Calculated properties

According to r2SCAN, Hf2Ta5Co6 in R-3m has a magnetic moment of 0.00 μB per atom.
According to r2SCAN, Rb2NaHgF6 in I4/mmm has a magnetic moment of 0.10 μB per atom.
At the r2SCAN level, orthorhombic Fe₃Ni₃Rh₂ in Pmmm shows a magnetic moment of 1.63 μB per atom.
At the r2SCAN level, tetragonal MnPd₄Ag₃ in I4/mmm shows a magnetic moment of 0.59 μB per atom.
According to r2SCAN+U, monoclinic CrSb(SeO₃)₄ in P2₁/c has a magnetic moment of 0.00 μB per atom.
At the r2SCAN+U level, trigonal Ba₂Cu₂AlF₁₁ in P3₂ shows a magnetic moment of 0.00 μB per atom.
At the r2SCAN level, triclinic Ni₃Rh₂Pt₆ in P1̄ shows a magnetic moment of 0.68 μB per atom.
At the r2SCAN+U+rVV10 level, AlMoBr7 in Pc shows a magnetic moment of 0.22 μB per atom.
At the r2SCAN level, monoclinic Ca₂PtInO₆ in P2₁/c shows a magnetic moment of 0.09 μB per atom.
According to r2SCAN, orthorhombic Hf₂FeCo₂ in Immm has a magnetic moment of 0.00 μB per atom.
According to r2SCAN+rVV10, monoclinic Cs₄RuO₄ in C2/m has a magnetic moment of 0.00 μB per atom.
At the r2SCAN+U level, monoclinic Y₂Mn₃Sb₃O₁₄ in C2/m shows a magnetic moment of 0.18 μB per atom.
According to r2SCAN, cubic Yb₃GaC in Pm3̄m has a magnetic moment of 0.45 μB per atom.
At the r2SCAN+U level, rhombohedral Fe₃Nb(PO₄)₆ in R3 shows a magnetic moment of 0.26 μB per atom.
At the r2SCAN+rVV10 level, hexagonal YTe in P6̄m2 shows a magnetic moment of 0.42 μB per atom.
According to r2SCAN, NiTa4S8 in P63/mmc has a magnetic moment of 0.14 μB per atom.